When a neutral missing Al atom (site 3 of 4) in GaAl4B3N8 in #8 (48-atom supercell) is calculated with DFT-PBEsol (remark: doubtful: the cell isn't fully relaxed), the M_tot per cell is 2.987 μB and the maximum site-projected spin moment is 0.455 μB.

When a 2D sheet of GaAl2Te3 in #12 (1 monolayer) is calculated with TASK, the electron affinity is 2.6 eV.

We ran DFT (r2SCAN) on Pt7Ag4 in #12 and found that its lattice constant a is 18.64 Å, its cell parameter along the b axis is 2.771 Å, its lattice parameter c is 6.997 Å, its D_calc is 17.11 g/cc, its average nearest-neighbor distance is 2.749 Å and its interaxial angle β in the conventional cell is 105.1 degrees.

When Pb2SeTe(11-20) in #160 (thickness t = 8.7 Å) is calculated with HSEsol (remark: doubtful: it includes the strain energy of another functional's geometry), the surface energy is 0.3 J/m².

When the (110) surface of ZrSnS4 in Imma (5.1 Å film) is calculated with MACE-MPA-0 (machine-learned potential), the surface energy is 0.3 J/m².

We ran HSEsol on the (110) surface of Mg2Cr2O7 in C2/m (9.9 Å film) and found that its maximum site-projected spin moment is 1.607 μB.

When TiTa5W6 in C2/m is calculated with rSCAN, the mean density of states in a window of roughly ±0.4 eV centred on EF is 0.870 states/eV per atom.

We ran r²SCAN+SOC on a neutral Cu antisite on the Au site (next to 3 Au) in La2Au3Cu in #25 (24-atom supercell) and found that its mean density of states in a window of roughly ±0.4 eV centred on EF is 0.661 states/eV per atom.